Simulation summary

Calculations on Tl₂CdSe₂O₆ [#166] with MACE-MPA-0 (machine-learned potential) (remark: without LO-TO splitting) yield a highest-frequency Γ mode without LO–TO splitting of 713 cm^-1.